First-principles data

crystal  symmetry  system  method  remark  electronic DOS in a window of about ±0.4 eV centered on the Fermi energy [states/eV per atom]
C3GeSi4  P-43m, No. 215  B substitutional on Ge (B_Ge), on 1 of 4 sublattice sites  r2SCAN+rVV10  doubtful  0.156